{"compound": "SiH₄ on the clean, siloxane-closed (0001) surface of α-quartz SiO₂", "system": "coverage 0.70 per nm², intact", "method": "r2SCAN+rVV10", "closest-contact distance between adsorbate Si and surface O atoms not bonded to each other [angstrom]": 3.21, "maximum adsorption-induced Si–H bond length change [angstrom]": 0.002}